Calculated properties

an optimally tuned hybrid (PBE-based) gives scheelite-type BaWO4 a tuned share of exact exchange at short range of 25.6 % and a spread of the Wannier function that it's tuned on of 1.09 Å².
an optimally tuned hybrid (PBE-based) gives I-Cu2WSe4 a tuned share of exact exchange at short range of 24.4 % and a spread of the Wannier function that it's tuned on of 2.72 Å².
an optimally tuned hybrid (PBE-based) gives ZnTe (F-43m) a tuned share of exact exchange at short range of 31.2 % and a spread of the Wannier function that it's tuned on of 3.52 Å².
an optimally tuned hybrid (PBE-based) gives α-Rb2Te a tuned share of exact exchange at short range of 44.7 % and a spread of the Wannier function that it's tuned on of 3.35 Å².
an optimally tuned hybrid (PBE-based) predicts that Zn2SnGeN4 (I-42m) has a tuned share of exact exchange at short range of 19.8 % and a spread of the Wannier function that it's tuned on of 1.55 Å².
an optimally tuned hybrid (PBE-based) predicts that CsHSO4 (P21) has a tuned share of exact exchange at short range of 41.9 % and a spread of the Wannier function that it's tuned on of 2.86 Å².
an optimally tuned hybrid (PBE-based) gives Y3AlO6 (Cmc21) a tuned share of exact exchange at short range of 27.1 % and a spread of the Wannier function that it's tuned on of 1.22 Å².
an optimally tuned hybrid (PBE-based) predicts that orthorhombic CsPbCl3 (Pnma) has a tuned share of exact exchange at short range of 43.7 % and a spread of the Wannier function that it's tuned on of 1.75 Å².
an optimally tuned hybrid (PBE-based) gives Rb2CuSb (Cmcm) a tuned share of exact exchange at short range of 33.5 % and a spread of the Wannier function that it's tuned on of 4.38 Å².
an optimally tuned hybrid (PBE-based) predicts that LuI3 (R-3) has a tuned share of exact exchange at short range of 45.1 % and a spread of the Wannier function that it's tuned on of 2.42 Å².
an optimally tuned hybrid (PBE-based) predicts that LaTiTaO6 (C2) has a tuned share of exact exchange at short range of 23.1 % and a spread of the Wannier function that it's tuned on of 1.13 Å².
an optimally tuned hybrid (PBE-based) gives chalcopyrite ZnSiP2 a tuned share of exact exchange at short range of 23.6 % and a spread of the Wannier function that it's tuned on of 3.16 Å².
an optimally tuned hybrid (PBE-based) predicts that Rb2NaVO4 (P21/m) has a tuned share of exact exchange at short range of 22.6 % and a spread of the Wannier function that it's tuned on of 1.25 Å².
an optimally tuned hybrid (PBE-based) gives BaPb3F8 (Pm) a tuned share of exact exchange at short range of 36.9 % and a spread of the Wannier function that it's tuned on of 1.35 Å².
an optimally tuned hybrid (PBE-based) gives zavaritskite (BiOF) (P4/nmm) a tuned share of exact exchange at short range of 18.8 % and a spread of the Wannier function that it's tuned on of 2.33 Å².
an optimally tuned hybrid (PBE-based) predicts that NaBiO2 (C2/c) has a tuned share of exact exchange at short range of 21.1 % and a spread of the Wannier function that it's tuned on of 1.05 Å².
an optimally tuned hybrid (PBE-based) gives Hg2GeSe4 (I-4) a tuned share of exact exchange at short range of 26.1 % and a spread of the Wannier function that it's tuned on of 2.72 Å².
an optimally tuned hybrid (PBE-based) predicts that Rb2CuTaS4 (C2) has a tuned share of exact exchange at short range of 28.0 % and a spread of the Wannier function that it's tuned on of 2.29 Å².
an optimally tuned hybrid (PBE-based) gives SrCdSiS4 (I-4) a tuned share of exact exchange at short range of 32.0 % and a spread of the Wannier function that it's tuned on of 2.23 Å².
an optimally tuned hybrid (PBE-based) predicts that KLu2AuO4 (P-3m1) has a tuned share of exact exchange at short range of 31.9 % and a spread of the Wannier function that it's tuned on of 2.43 Å².
an optimally tuned hybrid (PBE-based) gives K2AgAsSe4 (I-42m) a tuned share of exact exchange at short range of 33.2 % and a spread of the Wannier function that it's tuned on of 2.24 Å².
an optimally tuned hybrid (PBE-based) predicts that BiMgTaO6 (P-421m) has a tuned share of exact exchange at short range of 22.3 % and a spread of the Wannier function that it's tuned on of 1.03 Å².
an optimally tuned hybrid (PBE-based) predicts that KAu3S2 (P-3m1) has a tuned share of exact exchange at short range of 32.0 % and a spread of the Wannier function that it's tuned on of 1.40 Å².
an optimally tuned hybrid (PBE-based) gives scheelite-type PbWO4 (I41/a) a tuned share of exact exchange at short range of 22.6 % and a spread of the Wannier function that it's tuned on of 1.17 Å².
an optimally tuned hybrid (PBE-based) predicts that Cs2PbHgF6 (R-3) has a tuned share of exact exchange at short range of 36.8 % and a spread of the Wannier function that it's tuned on of 0.96 Å².
an optimally tuned hybrid (PBE-based) gives Be3(AsO4)2·2H2O (C2/c) a tuned share of exact exchange at short range of 32.6 % and a spread of the Wannier function that it's tuned on of 0.89 Å².
an optimally tuned hybrid (PBE-based) gives scheelite-type LuAsO4 a tuned share of exact exchange at short range of 29.3 % and a spread of the Wannier function that it's tuned on of 0.90 Å².
an optimally tuned hybrid (PBE-based) predicts that Cs2AgBiBr6 (Fm-3m) has a tuned share of exact exchange at short range of 42.3 % and a spread of the Wannier function that it's tuned on of 1.97 Å².
an optimally tuned hybrid (PBE-based) predicts that Na3PSe4 (P-421c) has a tuned share of exact exchange at short range of 36.8 % and a spread of the Wannier function that it's tuned on of 3.52 Å².
an optimally tuned hybrid (PBE-based) predicts that Rb2PbThF8 (Pm) has a tuned share of exact exchange at short range of 40.3 % and a spread of the Wannier function that it's tuned on of 1.99 Å².
an optimally tuned hybrid (PBE-based) predicts that PbBiO2F (P4/nmm) has a tuned share of exact exchange at short range of 16.5 % and a spread of the Wannier function that it's tuned on of 1.56 Å².
an optimally tuned hybrid (PBE-based) predicts that delafossite CuAlO2 (R-3m) has a tuned share of exact exchange at short range of 25.9 % and a spread of the Wannier function that it's tuned on of 0.93 Å².